Crystal  Symmetry  System  Theory  Result
trigonal barium calcium tin oxide Ba3CaSn2O9  P-3m1  neutral Ba vacancy (V_Ba) (site 1 of 2), periodic cell with 30 atoms  v2-sregTM  density of states within about 0.4 eV of the Fermi level 0.948 states/eV per atom
monoclinic scandium telluride Sc6Te5  C2/m  -  PET-OMat-S (machine-learned potential)  formation energy -0.9 eV per atom
rhombohedral Al2Ti5CN2  R-3m  neutral C vacancy (V_C), periodic cell with 40 atoms  hybrid DFT (HSE06)  density of states within about 0.4 eV of the Fermi level 0.379 states/eV per atom
rhombohedral ScRbPo2  R-3m  -  hybrid DFT (HSE06)  volume 37 Å³ per atom